First-principles data

Q: What does r2SCAN with semicore states give for an O atom (bonded to 1 In and 2 Ga at 1.86 to 2.24 Å) in a-InGaZnO (In:Ga:Zn = 1:3:2) (defect-free, melt-quenched sample 8) (remark: such values missed their lab check; a learned potential made the glass)?
A: The nuclear quadrupole coupling constant C_Q of ¹⁷O is 3.69 MHz.

Task: estimate the r2SCAN with semicore states result for an O atom (bonded to 2 Ga and 1 Zn at 1.80 to 2.11 Å) in amorphous Ga-Zn oxide (Ga:Zn = 5:1) (defect-free, quenched sample 7) (remark: such values missed their lab check; a learned potential made the glass).
Answer: nuclear quadrupole coupling constant C_Q of ¹⁷O 4.63 MHz

Task: estimate the r2SCAN with semicore states result for an O atom (bonded to 3 In at 2.12 to 2.19 Å) in amorphous indium-gallium oxide (3:1 In:Ga) (defect-free, melt-quenched sample 5) (remark: such values missed their lab check; a learned potential made the glass).
Answer: nuclear quadrupole coupling constant C_Q of ¹⁷O 3.04 MHz

Q: What does LAK on r2SCAN geometries give for an O atom (bonded to 2 In and 1 Zn; 2.89 Å from the defect) at interstitial H (charge -1; as a hydroxyl; nearest metals Ga at 2.3 Å, In at 2.7 Å, In at 2.8 Å, In at 3.1 Å and Ga at 3.2 Å) in a-InGaZnO (In:Ga:Zn = 2:3:1) (remark: such values missed their lab check; a learned potential made the glass; it may ionize in a larger cell; metals trap two of the electrons, and in HSE06 such forms are almost never as stable as charge +1)?
A: The nuclear quadrupole coupling constant C_Q of ¹⁷O is 3.10 MHz.